trigonal HgMoNSb in No. 156; MACE-MPA-0 (machine-learned potential); elastic stiffness constant C$_{44}$ 11.15 GPa; Poisson's ratio (Hill) 0.343; speed of sound (longitudinal, polycrystalline) 2.934 km/s; transverse elastic wave velocity in the polycrystal 1.436 km/s; Debye temperature (elastic) 161.1 K
trigonal Al$_3$AsP$_2$ in No. 156, +2.25% biaxial strain parallel to (10$\bar{1}$0), zero out-of-plane strain; DFT (PBEsol) (remark: without LO-TO splitting); maximum zone-center phonon frequency (no LO-TO splitting) 409 cm⁻¹
rhombohedral CuLiO$_6$Os$_2$ in No. 155; DFT (PBE); a 5.173 angstrom; lattice parameter c 13.43 angstrom; density ρ 8.753 g/cc; nearest-neighbor distance averaged over all atoms 1.934 angstrom
L11 CuNi, +2% biaxial strain parallel to (0001), zero out-of-plane strain; DFT-LDA (remark: doubtful); DOS near E$_F$ (about ±0.2 eV) 0.887 states/eV per atom